DFT (PBEsol) run on Al3Ga2InScN7 (space group No. 8) finished: electron band mass = 0.27 m_e
DFT (PBEsol) run on β-W, vanadium at a substitutional site (12-fold site), 1 out of 32 finished: lattice constant a = 5.023 Å, ⟨d_NN⟩ (dopant site, 12-fold coordination) = 2.786 Å, atomic volume change ΔΩ/Ω_0 = -0.558 %
rMS-RPBEl run on V2AuS4 (space group Imm2), (110) surface, 9.2 Å film finished: calculated band gap E_g = 0.00 eV
PBE0@PBE run on SnSSe (space group No. 186), sheet, 3L (remark: doubtful) finished: E_vac − E_CBM = 5.41 eV
optB86b-vdW run on A15 PtCr3 (space group No. 223) finished: calculated band gap E_g = 0.00 eV
HSE06 hybrid DFT run on TaMn4Rh (space group F-43m), Ru substituting for Rh, 1 in 4 (remark: doubtful: the average over energy may be far from the value at the Fermi level itself, and can even change the other way) finished: average DOS within approximately ±0.4 eV of the Fermi level = 0.610 states/eV per atom
r2SCAN meta-GGA run on ordered PbSe0.5Te0.5 (space group No. 25), neutral tellurium self-interstitial, 32 atoms/cell finished: maximum atomic displacement in the host lattice = 0.801 Å
DFT (PBEsol) run on Tb2Co2Al (space group Immm), (100) surface, 8.1 Å film finished: average nearest-neighbor distance ⟨d_NN⟩ = 2.469 Å, slab thickness between the outermost nuclei = 6.243 Å, shortest interatomic distance d_min = 2.287 Å
DSH run on MgZnC2N4 (space group P2/m) finished: calculated band gap E_g = 4.81 eV
BEEF-vdW run on Cd2Th (11-20) surface (space group No. 191), 5.0 Å thick layer (remark: doubtful) finished: average DOS within approximately ±0.2 eV of the Fermi level = 1.249 states/eV per atom
r2SCAN+rVV10 run on Sr2NH (space group R-3m), neutral Sr vacancy, 28-atom cell finished: M_tot per cell = 2 μB, largest local magnetic moment (spin contribution) = 0.595 μB
r2SCAN meta-GGA run on Hg2NaKBr6 (11-20) surface (space group No. 148), 3.6 Å thick layer finished: calculated band gap E_g = 3.21 eV
BEEF-vdW run on Cu2AgRu (11-20) surface (space group No. 156), 4.0 Å thick layer finished: net magnetization = 0.21 μ_B/atom
HSE06 hybrid DFT run on Cd4S3Te (space group R3m) finished: calculated direct band gap = 0.667 eV
r2SCANh run on CuPbF6 (space group P-1), Ga substituting for Cu, 1 in 4 (remark: doubtful: the moment doesn't fit the electron count, so bands are partly filled on this k-mesh) finished: calculated largest gap near E_F = 0.560 eV, calculated energy separation between the highest filled and lowest empty states = 0.000 eV, M_tot per cell = 2.25 μB, largest local magnetic moment (spin contribution) = 0.818 μB
DFT (PBEsol) run on Sn3Pb3O8 (space group Pm) finished: formation energy from the elements = -1.11 eV atom⁻¹
HSE06 hybrid DFT run on AlGa5Sb6 (space group No. 25), zinc incorporated on the gallium sublattice (site 2 of 3), 1 out of 10 finished: substitution energy E_sub = 0.64 eV
r2SCAN meta-GGA run on GaPdCoTi (space group No. 119) finished: lattice constant a = 3.892 Å, c-axis lattice parameter = 7.088 Å
EV93 run on Ag2Au2La (100) surface (space group No. 139), 4.0 Å thick layer finished: calculated band gap E_g = 0.00 eV
SCAN+rVV10 run on FeCd4OTeSe3 (space group No. 1) finished: largest local magnetic moment (spin contribution) = 3.417 μB
MN15-L run on Sn3GeS4Se4 (space group P222) finished: electron band mass = 0.56 m_e
TM run on ordered Ba1.5Ca0.5Mg (space group No. 123) (remark: doubtful: it includes the strain energy of another functional's geometry) finished: formation energy from the elements = -0.02 eV atom⁻¹
r2SCAN meta-GGA run on face-centered cubic Pd, antimony at a substitutional site, 1 out of 27 finished: substitution energy E_sub = -2.10 eV
r2SCAN meta-GGA run on AlNi5 (space group No. 65), zinc incorporated on the aluminum sublattice, 1 out of 6 (remark: doubtful: it includes the strain energy of another functional's geometry) finished: substitution energy E_sub = 1.25 eV